According to rev-vdW-DF2, Ru(cyclo[CCHCHCHCHCH])(chd) adsorbed on Ru(0001) precovered with 3.8 CO per nm² (1.59 nm² cell, chd: 1,3-cyclohexadiene) has a net charge of the adsorbed species by Bader analysis of -0.10 e, a work function change upon adsorption, ΔΦ of -0.92 eV and an upper end of the adsorbate's harmonic vibrational spectrum of 3091 1/cm. At the PBEsol ΔSCF on r2SCAN+rVV10 geometries level, a C atom (in CH3; bonded to 3 H, and to Zn of the surface) of reacted InMe3 (split into C2H6In (on O) and CH3 (on Zn)) on ZnO(0001) (wurtzite, hydroxylated, 5.6 bridging OH/nm²) (coverage 0.92 per nm²) (remark: not checked against measurements; the slab has an unscreened polarization field; other products may be lower) shows a C 1s binding energy shift with respect to C bound to 3 H and one In in gaseous trimethylindium of -3.17 eV. At the rev-vdW-DF2 level, δ-MoN [P63mc] shows a maximum phonon frequency without non-analytical term correction (NAC) of 641 1/cm, an E_ZPE of 0.067 eV atom⁻¹ and a molar vibrational entropy at 298 K (per mole of formula units) of 36.2 J/(mol K). According to ωB97M-V/SMD//B3LYP-D4 with no outer waters, the Ge(HPO4)(OH)4²⁻ ion in water solution (trigonal bipyramidal, singlet, ligand bound by 1 phosphoryl O, protonated at phosphoryl O; ligand, in any protonation state: phosphate) has an E_HOMO of -9.662 eV, a lowest unoccupied MO energy (orbital may be spatially diffuse) of 0.757 eV, a solvation free energy (continuum model) of -857.7 kJ/mol and a magnitude of the dipole moment with the center of mass as origin of 14.25 D. At the r2SCAN molecular dynamics level, one impact of a neutral 15 eV Ar atom on monolayer of MoS2 (incident along the normal, aimed at a point 0.1 Å from the highest Mo atom, on a line that passes 1.77 Å from S at the top and 1.80 Å from S at the top, slab at 0 K, depths below the host's highest atom, negative above it) (remark: one trajectory, not a mean) shows an instantaneous depth of the bombarding particle 1.3 fs into the trajectory of -3.29 angstrom, an instantaneous depth of the bombarding particle 8.9 fs into the trajectory of -2.64 angstrom, an instantaneous depth of the bombarding particle 16.7 fs into the trajectory of -1.99 angstrom, an instantaneous depth of the bombarding particle 25.1 fs into the trajectory of -1.35 angstrom, an instantaneous depth of the bombarding particle 31.5 fs into the trajectory of -0.98 angstrom and an instantaneous depth of the bombarding particle 43.4 fs into the trajectory of -0.66 angstrom. According to rev-vdW-DF2, C2H6(ads) on RuAl(100) with Al termination has a C–H bond distance in the adsorbate of 1.10 angstrom and a d(C–C) in the adsorbate of 1.52 angstrom. At the r2SCAN+rVV10 level, the band of the rock of CH3 bonded to Si (mixed with the antisymmetric Si-C stretch of CH3 bonded to Si; skeletal bend at Si bonded to two C and two N; the 2nd highest in wavenumber of 4 such; one mode per cell) at the reacting site after the step N-H* + SiMe3(NMe2) → N-SiMe2(NMe2)* + CH4 on β-phase Si3N4 (0001) surface with areal densities of 6.0 NH2/nm² and 6.0 NH/nm² (1.5 nm² cell) (remark: such values missed their lab check in r2SCAN+rVV10; the product may have lower forms) shows a harmonic frequency of 785 1/cm and an ω_harm (D in place of H) of 696 1/cm. At the PBE0-D3(BJ)//ωB97X-D3(BJ) level, the gas-phase dissociative ionization e⁻ + MoCp2Br2 → MoCpBr2⁺ + Cp + 2 e⁻ (remark: not checked against measurements) shows a minimum energy thermochemically required for the reaction at 0 K of 9.73 eV. At the r2SCAN-D4//ωB97X-D3(BJ) level, the gas-phase ligand exchange SiCl(CH3)3 + SiH3N(CH3)2 → SiCl(CH3)2(N(CH3)2) + SiH3CH3 (remark: not checked against measurements) shows a 298 K reaction enthalpy of -15.8 kJ/mol. At the ωB97M-V//ωB97X-D3(BJ) level, the gas-phase reaction Al(CH3CH(CH3)O)(CH3)2 + Si(NH2)4 → Al(CH3)2(NH2) + Si(NH2)3(OCH(CH3)2) (second reactant: a molecular model of an amino group; surface modeled: silicon nitride) (remark: not checked against measurements) shows a TS enthalpy at 298 K relative to separated reactants (singlet pathway, step 2 of 2) of -78.6 kJ/mol. According to r2SCAN+rVV10, the band of the Si-H stretch of SiH bonded to two Cl and Si (one mode per cell) at the reacting site after the step SiH2Cl2(g) → SiHCl2* + H* (at the two atoms of one dimer (bare Si and bare Si)) on pristine Si(001)(2×1) (2.4 nm² cell) (remark: not checked against measurements; this method's intensities are noisy on Si and Ge, and weak ones by twofold or more; the product may have lower forms) has an IR band intensity per simulation cell (electric field along the surface normal) of 0.1 km/mol. At the DFT (r2SCAN) level, a Zn atom (bonded to 4 O; to 5 O without the defect; 2.32 Å from the defect) at an O vacancy holding two H (charge 0; as two H on metals; the missing O was bonded to 1 In, 1 Ga and 2 Zn; nearest metals Zn at 1.7 Å, Ga at 1.9 Å, Zn at 2.3 Å, In at 2.4 Å and Zn at 3.5 Å) in amorphous In-Ga-Zn-O (In:Ga:Zn = 1:3:2) (remark: such values missed their lab check; a learned potential made the glass) shows a C_Q (e²qQ/h) of ⁶⁷Zn of 27.6 MHz and a quadrupolar asymmetry parameter η_Q of 0.74.